Computed values

According to r2SCAN-D4//ωB97X-D3(BJ), the gas-phase dissociative ionization e⁻ + Si(NMe2)3(OMe) → Si(NMe2)2(OMe) + NMe2⁺ + 2 e⁻ (remark: not checked against measurements; a ground state's spin is unsure; the ion is taken intact, though it has a lower isomer) has a thermochemical threshold energy at 0 K of 12.49 eV. According to r2SCAN, a Ga atom (bonded to 4 O; 3.42 Å from the defect) at an O vacancy (charge 0; the missing O was bonded to 1 In, 1 Ga and 2 Zn; nearest metals Ga at 1.4 Å, Zn at 1.4 Å, In at 2.5 Å, Zn at 2.7 Å and Zn at 3.4 Å) in In-Ga-Zn oxide (amorphous, 1:3:2 metal atomic ratio) (remark: not checked against measurements; a learned potential made the glass; with the core hole its sign may differ) has an initial-state Ga 1s binding-energy shift (relative to its element's mean in the defect-free film) of 0.10 eV and an initial-state Ga 1s binding-energy shift (relative to the same atom without the defect) of -0.09 eV. According to r2SCAN-D4//PBE0-D3(BJ), the gas-phase reaction Ru(cymene)(tmm) → Ru(cymene) + tmm (cymene: p-cymene, tmm: trimethylenemethane) (remark: not checked against measurements; a species has a lower, rearranged form) has a reaction enthalpy at 298 K of 475.3 kJ/mol. According to scalar-relativistic LDA, a neutral B atom interacting with a neutral Al atom in vacuum (lowest electronic state found, relative to the separate atoms) (remark: not checked against measurements) has an interaction energy (0.07 Å apart) of 8514.2 eV, an interaction energy (0.1 Å apart) of 5073.2 eV, an interaction energy (0.125 Å apart) of 3563.7 eV, an interaction energy (0.15 Å apart) of 2625.6 eV, an interaction energy (0.2 Å apart) of 1586.8 eV and an interaction energy (0.25 Å apart) of 1062.5 eV. According to HSE06 ΔSCF on r2SCAN+rVV10 geometries, a Br atom (bonded to Hf; one of 3 alike) of intact adsorbed HfBr4 on amorphous Al2O3 surface with OH at an areal density of 7.2 nm⁻² (coverage 0.90 per nm²) (remark: not checked against measurements; one small patch, and a learned potential made the glass; the surface is metastable, as it has a lower form; a bond of the surface opens) has a core-level Br 3d5/2 binding-energy shift (relative to Br bonded to Hf in gaseous HfBr4) of -3.03 eV. At the PBE0-D3(BJ)//ωB97X-D3(BJ) level, the gas-phase EI fragmentation pathway SeO2(OH) + e⁻ → SeO(OH) + O⁺ + 2e⁻ (remark: not checked against measurements) shows a thermochemical threshold energy at 0 K of 16.36 eV. According to r2SCAN, vacant O site in amorphous InGaZnO4 (270 K/ps quench) (168-atom sample no. 1, Fermi level at the conduction band minimum, against ½O2) (remark: a learned potential made the glass; not checked against measurements) has a formation energy at the most stable site (charge 0) of 2.75 eV. At the r2SCAN level, substitutional vanadium on the silicon site in beta-Si3N4 (in its lowest form at each charge) (remark: the supercell may bias an open shell's anisotropy; not checked against measurements) shows a lowest principal value of the elastic dipole (positive if it expands the crystal) (charge -1, Fermi level at the valence band top) of 8.2 eV, a middle principal value of the elastic dipole (positive if it expands the crystal) (charge -1, Fermi level at the valence band top) of 15.2 eV and a highest principal value of the elastic dipole (positive if it expands the crystal) (charge -1, Fermi level at the valence band top) of 17.2 eV. According to vdW-DF2, Br2 on clean NiSi(010) (Pnma setting, b the shortest axis) (coverage 0.89 per nm², reacted: split into 2 × Br (on Si), 1 Br-Br bond opened) (remark: not checked against measurements; the thin slab distorts; the surface is metastable, as it has a lower form) has a reactive adsorption energy from the gas (negative if exothermic) of -3.46 eV. According to r2SCAN + spin-orbit coupling + Boltzmann transport with a constant mean free path, SrRh6As4 (space group P-6m2) (r2SCAN structure) (remark: not checked against measurements) has a transverse orbital magnetoresistance Δρ/ρ (averaged over three axes, with field times mean free path at 100 T nm) of 1.2 %, a transverse orbital magnetoresistance Δρ/ρ (averaged over three axes, with field times mean free path at 1000 T nm) of 40 %, a longitudinal orbital magnetoresistance Δρ/ρ (averaged over three axes, with field times mean free path at 100 T nm) of 0.67 % and a longitudinal orbital magnetoresistance Δρ/ρ (averaged over three axes, with field times mean free path at 1000 T nm) of 15 %. According to ωB97M-V//ωB97X-D3(BJ), the gas-phase ion-pair formation e⁻ + TaCl3(NEtMe) → TaCl2(NEtMe)⁺ + Cl⁻ + e⁻ (remark: not checked against measurements) has a thermochemical threshold energy at 0 K of 7.54 eV. At the r2SCAN + T-matrix and Boltzmann transport level, Sn on C's site in C (space group Fd-3m) (neutral, 1e20 defects/cm³, 300 K, relaxation-time approximation) (remark: this method missed its lab check) shows a phonon frequency (below which 50% of the heat is carried) of 13 THz and a phonon mean free path (below which 50% of the heat is carried) of 120 nm. At the rev-vdW-DF2 level, an ordered monolayer of the carboxylic acid C12H24O2 (R-COOH → RCOO* + ½ H2, R = undecyl) on bare Cu(100) (3.94 molecules per nm², 1 per cell) shows a number of gauche bonds in the tails of 0 per cell, a mean number of bonds to the surface of 3 per molecule and a mean bond length from the molecule's O to the surface's Cu of 2.07 Å. According to HSE06 on r2SCAN geometries, a Ga atom (bonded to 6 O; 3.96 Å from the defect) at interstitial H (charge -1; as H on metal; nearest metals In at 1.8 Å, In at 2.2 Å, Ga at 2.3 Å, In at 2.6 Å and Ga at 3.5 Å) in amorphous In-Ga oxide (In:Ga = 2:1) (remark: such values missed their lab check; a learned potential made the glass; usually not the lowest form at this charge) has a quadrupole coupling C_Q of ⁷¹Ga of -17.5 MHz. According to optB88-vdW//rev-vdW-DF2, atomic Cl adlayer on Si-terminated Mo3Si(110) (1.35 nm² cell) (remark: not checked against measurements; the surface itself rearranges) has a mean formation energy per adsorbate (10.3 per nm², against Cl2(g)) of -1.69 eV and a mean formation energy per adsorbate (11.8 per nm², against Cl2(g)) of -1.53 eV. At the transition-state theory on r2SCAN-D4//PBE0-D3(BJ) level, the gas-phase reaction SiMe2Cl2 + HF → SiMeFCl2 + CH4 (remark: not checked against measurements; the barrier from the reactants' complex may be much higher) shows a log10 of the rate per molecule in s⁻¹ under 100 Pa of the co-reactant (200 °C) of -12.4, a log10 of the rate per molecule in s⁻¹ under 100 Pa of the co-reactant (300 °C) of -9.8 and a log10 of the rate per molecule in s⁻¹ under 100 Pa of the co-reactant (400 °C) of -8.0. At the r2SCAN-D4/SMD//B3LYP-D4 level, the wet-etch step in which aqueous HF2⁻ breaks the Ge-H bond of SiGe (modeled as the cluster Ge(SiH3)2F-H) (3 further explicit waters, etchant at 1 mol/L, direct path with no adduct) (remark: this method missed its lab check; the change with temperature is unreliable; ωB97M-V's barriers for Ge and SiGe are far above those from measured etch rates) shows a log10 of the Eyring rate per bond in s⁻¹ (80 °C, 1 mol/L of etchant) of -3.7. According to LAK on r2SCAN geometries, an O atom (bonded to 4 In; 2.66 Å from the defect) at interstitial H (charge +1; as a hydroxyl; nearest metals In at 2.6 Å, In at 2.7 Å, In at 2.7 Å, In at 2.8 Å and In at 3.0 Å) in amorphous In-Zn-O with In:Zn = 5:1 (remark: such values missed their lab check; a learned potential made the glass) has a quadrupole coupling C_Q of ¹⁷O of -2.46 MHz. According to r2SCAN+rVV10, a free-standing (100) slab of antipolar orthorhombic (Pbca) Hf0.5Zr0.5O2 with 6 cation layers (indexed on a 10.0 × 5.2 × 5.1 Å cell, Hf and Zr in alternate planes, with 2 H2O taken up on each face per 27 Å² cell) (remark: not checked against measurements) has a surface stress along the cell's 5.06 Å edge (positive if tensile) of -1.18 N/m, a surface stress perpendicular to the cell's 5.06 Å edge (positive if tensile) of -1.96 N/m and a magnitude of the shear surface stress along the cell's 5.06 Å edge of 0.00 N/m. At the transition-state theory on optB88-vdW//r2SCAN+rVV10 level, the reaction O-H* + Ru(acac)2(CO)2 → O-Ru(acac)(CO)2* + Hacac (Ru(acac)2(CO)2 = bis(acetylacetonato)dicarbonylruthenium) at a full inhibitor layer of (dimethylamino)trimethylsilane (bound by SiMe3(NMe2) + H* → SiC3H9* + C2H7N; 2.8 per nm²) on a-SiO2 slab with 4.1 surface OH per nm² (1.45 nm² cell, gas at 10 Pa) (remark: not checked against measurements; from a constrained structure, not a true saddle; one patch of a glass that a learned potential made; the final products' energy is unknown; the slab has a lower form; with estimated vibrations) shows a log10 of the net rate per site in s⁻¹, ignoring competing reactions (150 °C) of -39.3, a log10 of the net rate per site in s⁻¹, ignoring competing reactions (250 °C) of -32.6 and a log10 of the net rate per site in s⁻¹, ignoring competing reactions (350 °C) of -28.0. According to PBE0-D3(BJ)//ωB97X-D3(BJ), the gas-phase dissociative electron attachment e⁻ + GaF3(thf) → GaF2(thf) + F⁻ (thf: tetrahydrofuran) (remark: not checked against measurements) has a thermochemical threshold energy at 0 K of 2.21 eV. At the a mean-field microkinetic model on r2SCAN+rVV10//rev-vdW-DF2 (worse than guessing on published processes) level, thermal ALD of Mo on Mo(110) from Mo(C6H6)2, then N2H4 (doses: 10 Pa for 2 s then 100 Pa for 10 s, with 5 s purges) (remark: this model missed its lab check; the model has no sink for the precursor's carbon, so any that stays limits growth; saturation is unsure, as dense layers rebuild the surface; no growth of Mo, with solid MoN favoured; that may be false, as this functional puts deposition too far uphill; may be a numerical spike) shows a net Mo growth per cycle (400 °C) of 0.00 atoms/nm². At the ωB97M-V//r2SCAN+rVV10 level, WCl6 adsorbed on the clean m-ZrO2(-111) surface (coverage 0.75 per nm², intact) (remark: not checked against measurements; at best metastable, as a reacted form is lower in r2SCAN+rVV10; a bond of the surface opens) shows an adsorption energy (negative if bound) of -2.18 eV. According to ωB97M-V//ωB97X-D3(BJ), the gas-phase dissociative electron attachment e⁻ + Ru(CO)(PMe3) → Ru(CO)⁻ + PMe3 (remark: not checked against measurements; a ground state's spin is unsure) has a thermochemical threshold energy at 0 K of 0.65 eV. According to transition-state theory on optB88-vdW//r2SCAN+rVV10, HfCl4 adsorbed on a full inhibitor layer of butanoic acid (bound by nPrCOOH → C4H7O2* + ½ H2; 6.3 per nm²), less one molecule per cell, on bare Ru(0001) (1.57 nm² cell, gas at 10 Pa) (remark: not checked against measurements; with estimated vibrations) has a log10 of the equilibrium fractional coverage by the intact molecule, ignoring reactions (250 °C) of -9.0. At the harmonic transition-state theory on r2SCAN+rVV10//rev-vdW-DF2 level, CHC(ads) → C2(ads) + H(ads) on hexagonal MoSi2(10-11) (Si termination) (remark: the same calculation in rev-vdW-DF2 missed its lab check on barriers; the barrier may be too low, as DFT didn't follow the whole path) shows a log10 of the forward rate constant in s⁻¹ (200 °C) of -4.8, a log10 of the forward rate constant in s⁻¹ (300 °C) of -1.6, a log10 of the forward rate constant in s⁻¹ (400 °C) of 0.7 and a log10 of the backward rate constant in s⁻¹ (300 °C, per site at unit coverages) of 6.2. According to binary-encounter-Bethe (BEB) theory on Hartree-Fock orbitals with an ωB97M-V threshold, gaseous CHBrI2 (name: bromodiiodomethane) (remark: not checked against measurements) has a total electron-impact ionization cross section at 10 eV of 0.145 Å², a total electron-impact ionization cross section at 12 eV of 1.47 Å², a total electron-impact ionization cross section at 15 eV of 4.29 Å², a total electron-impact ionization cross section at 20 eV of 8.41 Å², a total electron-impact ionization cross section at 30 eV of 13.1 Å² and a total electron-impact ionization cross section at 50 eV of 16.0 Å². According to rev-vdW-DF2, adsorbed CH3NC(CH3)NCH2 on Al-terminated θ-CuAl2(001) (remark: this method missed its lab check) has an adsorption energy (negative if bound) of -3.48 eV and a formation energy (against CH4(g), NH3(g) and H2(g)) of 2.66 eV. At the LAK level, TaNi2Te2 (space group Pnma) (r2SCAN structure, axes b < a < c) (remark: without dispersion, so weakly bound layers or chains may lie too far apart) shows a product ρλ of resistivity and mean free path (constant mean free path, along a) of 16.6 ×10⁻¹⁶ Ω m², a product ρλ of resistivity and mean free path (constant mean free path, along b) of 15.3 ×10⁻¹⁶ Ω m², a product ρλ of resistivity and mean free path (constant mean free path, along c) of 500 ×10⁻¹⁶ Ω m² and a product ρλ of resistivity and mean free path (constant mean free path, from the conductivity's mean over directions) of 23.5 ×10⁻¹⁶ Ω m². At the optB88-vdW//rev-vdW-DF2 level, the reaction (Cp)* → CHCHCHCHCH* on N/Ti-terminated TiN(100) (remark: the same calculation in rev-vdW-DF2 missed its lab check) shows an activation barrier from the adsorbed reactant of 2.40 eV. According to transition-state theory on optB88-vdW//r2SCAN+rVV10, benzaldehyde adsorbed on a-HfO2 slab with 6.7 surface OH per nm² (1.19 nm² cell) (remark: not checked against measurements; one patch of a glass that a learned potential made) has a Arrhenius activation energy of molecular desorption (250 °C) of 1.27 eV, a log10 of the rate constant of molecular desorption in s⁻¹ (150 °C) of 2.8, a log10 of the rate constant of molecular desorption in s⁻¹ (250 °C) of 5.7, a log10 of the rate constant of molecular desorption in s⁻¹ (350 °C) of 7.7 and a log10 of the rate constant of molecular desorption in s⁻¹ (450 °C) of 9.1. According to PBEsol ΔSCF on HSE06 geometries, an O atom (bonded to 2 Si at 1.67 to 1.72 Å and 1 In at 2.28 Å; 4.9 Å from the defect's centre; 1.8 Å into the amorphous SiO2 from the interface) at an O vacancy (charge +2; 0.4 Å into the amorphous SiO2 from the interface) in a stack of a-SiO2 on a-InGaZnO4 (model 2) (remark: atoms' shifts narrowly missed their lab check; one small model of the interface; includes a wider rearrangement of the stack; includes this model's interface dipole) has a core-level O 1s binding-energy shift (relative to the mean line inside the amorphous InGaZnO4 without the defect) of 2.84 eV, an initial-state part of the O 1s shift (relative to the mean line inside the amorphous InGaZnO4 without the defect) of 1.67 eV and a final-state (screening) part of the O 1s shift (relative to the mean line inside the amorphous InGaZnO4 without the defect) of 1.17 eV.